First-principles data

We ran r2SCAN on RuAlGa (Fdd2, no. 43) (remark: doubtful: the gap is so narrow that the bands may be inverted) and found that its electron band mass is 1.73 m₀.